First-principles data

HSE gives Zn_Hf point defect close to the interface of amorphous HfO2 on amorphous InGa3Zn2O8 (interface 2, depth 2.5 Å into a-HfO2, 6 oxygen neighbors) (remark: one site in one model; a metastable level; the glass itself may hold the carrier; includes a wider rearrangement of the stack; involves a charge at which the stack's own anions bond to each other; not converged with the cell's size; this method missed its lab check; includes rebonding) a vertical charge transition level above the VBM of amorphous InGa3Zn2O8 (charge +1 → 0) of 3.39 eV, a reorganization energy in the final charge state, q = +1 → 0 of 2.58 eV, a vertical charge transition level above the VBM of amorphous InGa3Zn2O8 (charge 0 → +1) of 0.09 eV, a reorganization energy in the final charge state, q = 0 → +1 of 0.72 eV and a configuration coordinate displacement ΔQ for the +1/0 transition of 16.7 amu^½ Å.